Computed values

At the r2SCAN level, Ho3TaO7 (#20) (remark: 4f moments left out) shows a magnetic moment of 0.0 μB per atom.
At the r2SCAN+rVV10 level, AlGeO3 (P-31m) shows a density of 4.24 g/cm³, an energy above competing phases of 34 meV/atom and a cohesive energy of 5.78 eV/atom.
At the r2SCAN, of the electrons alone, at long wavelengths level, Tl2SnF6 (P-3m1) shows a refractive index of 1.699 and a birefringence of 0.036.
At the r2SCAN+rVV10 with independent particles and HSE06's gap level, CsGaCl4 (cesium tetrachlorogallate) (#88) (gap: HSE06, wavelength: 589, thickness: 500) shows a spread of the onset of absorption between polarisations of 0.25 eV, an absorption coefficient at 589 nm of 0.00 per μm, an electronic permittivity by independent particles of 2.64 and a Abbe number of 47.4.
At the r2SCAN+rVV10 with independent particles and HSE06's gap, at 589 nm level, Rb4Hg3Sn3F18 (#12) shows a birefringence at 589 nm, if that lies below the direct gap of 0.395 and a refractive index at 589 nm, if that lies below the direct gap of 1.77.
At the r2SCAN+rVV10 level, C4H3ON (#2) shows a magnetic moment of 0.0 μB per atom.
At the HSE06 level, LiMgSb (#186) shows a calculated least direct gap of 2.05 eV, a density of 3.49 g/cm³ and an energy above competing phases of 73 meV/atom.
At the r2SCAN level, Mg2Ti3CN4 (#166) shows a volume of 10 Å³ per atom.
At the HSE06 level, Li2CaPbF6 (#225) shows a calculated least direct gap of 6.54 eV, a calculated band gap with spin-orbit coupling of 5.79 eV, a density of 5.62 g/cm³ and an energy above competing phases of 128 meV/atom.
At the r2SCAN with independent particles and HSE06's gap level, antifluorite K2O (Fm-3m) shows an electronic permittivity by independent particles of 2.87, a Abbe number of 16.2, a spread of the onset of absorption between polarisations of 0.00 eV, a limiting solar efficiency of a film 500 nm thick of 0.5 % and an absorption coefficient at 589 nm of 0.00 per μm.
According to r2SCAN, LiZnVO4 (lithium zinc vanadate) (#7) has a magnetic moment of 0.0 μB per atom.
According to HSE06, AgGaSiSe4 (#17) has a calculated least direct gap of 2.54 eV.